Computed values

InRhAu2 [No. 123]; r2SCAN, Reuss's bound at 300 K; Reuss bulk modulus at 300 K by r2SCAN 150.3 GPa
sillenite-type TiBi12O20; r2SCAN, Reuss's bound at 300 K; Reuss bulk modulus at 300 K by r2SCAN 57.1 GPa
BeMgSi2As4 [No. 82]; r2SCAN, Reuss's bound at 300 K; Reuss bulk modulus at 300 K by r2SCAN 71.3 GPa
BaGdZn2Ge2 [P63/mmc]; r2SCAN, Reuss's bound at 300 K; Reuss bulk modulus at 300 K by r2SCAN 58.7 GPa
GaAl7O12 [R-3]; r2SCAN, Reuss's bound at 300 K; Reuss bulk modulus at 300 K by r2SCAN 243.9 GPa
GdGaO3 [Pnma]; r2SCAN, Reuss's bound at 300 K; Reuss bulk modulus at 300 K by r2SCAN 187.9 GPa
K2Pb(OH)6 (potassium hexahydroxoplumbate(IV)) [No. 148]; r2SCAN+rVV10, Reuss's bound at 300 K; Reuss bulk modulus at 300 K by r2SCAN 35.8 GPa
Ga8SbAs7 [No. 216]; r2SCAN+rVV10, Reuss's bound at 300 K; Reuss bulk modulus at 300 K by r2SCAN 69.7 GPa
CrSmTeO6 [No. 163]; r2SCAN, Reuss's bound at 300 K; Reuss bulk modulus at 300 K by r2SCAN 150.9 GPa
Fe3Co [P4/mmm]; r2SCAN, Reuss's bound at 300 K; Reuss bulk modulus at 300 K by r2SCAN 184.1 GPa
Zr4YN4 [No. 87]; r2SCAN, Reuss's bound at 300 K; Reuss bulk modulus at 300 K by r2SCAN 191.6 GPa
Sr2PbO4 (strontium orthoplumbate) [No. 55]; r2SCAN, Reuss's bound at 300 K; Reuss bulk modulus at 300 K by r2SCAN 98.6 GPa